Ba2Sr3Au2O8 [Fmm2] by PBEsol => mixing energy relative to Ba5Au2O8 and Sr5Au2O8 in the I4/mmm structure -0.514 meV/atom
BaSr4Au2O8 [I4/mmm] by PBEsol+D3(BJ) (remark: doubtful: it includes the strain energy of another functional's geometry) => mixing energy relative to Ba5Au2O8 and Sr5Au2O8 in the I4/mmm structure -6.431 meV/atom